DFT results

compound & space group & case & functional & remark & result \\
\hline
LiNaTe(100) slab & P4/nmm & 11.2 Å thin film & r²SCAN+rVV10 & - & electron affinity 2.5 eV \\
CoBa$_2$B$_2$O$_6$(100) slab & C2/m & 12.5 Å thin film & r²SCAN+rVV10 & not the ground state & ionization energy 3.3 eV \\
SnPt$_2$La$_5$ & Fmmm & yttrium incorporated on the lanthanum sublattice (3-fold site), 1 out of 20 & rev-vdW-DF2 & - & density of states within about 0.4 eV of the Fermi level 1.029 states/eV per atom \\
rocksalt InP & Fm$\bar{3}$m & germanium incorporated on the phosphorus sublattice, 1 out of 16 & PET-OMAD-S (machine-learned potential) & - & substitution energy 0.6 eV \\